DFT results

## (010) monoclinic Hf2ZrWC4 surface (space group C2/m), film thickness 4.8 Å
DFT-r2SCAN results
density of states within about 0.2 eV of the Fermi energy: 0.361 states/eV per atom

## tetragonal BiSbV2O8 (space group P422)
DFT-PBEsol results
volumetric mass density: 6.430 g cm⁻³
average distance from each atom to its closest neighbor: 1.851 Å
a-axis lattice constant: 5.497 Å
c-axis lattice parameter: 4.791 Å
mean nearest-neighbour (NN) distance of bismuth for a coordination number of 8: 2.426 Å
mean nearest-neighbour (NN) distance of antimony for a coordination number of 8: 2.377 Å

## orthorhombic Sn3MoO8 (space group Immm)
DFT-PBEsol results
density of states within about 0.4 eV of the Fermi energy: 0.335 states/eV per atom

## cubic ordered In0.75Ga0.25P (space group P-43m)
PET-MAD-S 1.6+D3(BJ) (machine-learned potential) results
volume per atom: 24 A^3/atom

## (100) tetragonal aluminium antimonide surface (space group I-4m2), film thickness 16.3 Å
DFT-PBEsol results
density of states within about 0.2 eV of the Fermi energy: 0.390 states/eV per atom

## (110) tetragonal WGeSi surface (space group I4mm), film thickness 6.9 Å
rev-vdW-DF2 results
work function Φ: 4.6 eV

## CsKF2 (space group P4/mmm), (110) surface, 11.7 Å film
PET-MAD-S 1.6 (machine-learned potential) results
surface energy γ: 0.1 J/m^2

## TiCrO4 (space group Cmmm), (010) surface, 6.5 Å film
DFT-PBE results
average distance from each atom to its closest neighbor: 1.854 Å
geometric slab thickness excluding atomic radii: 5.877 Å
minimum nearest-neighbour distance: 1.796 Å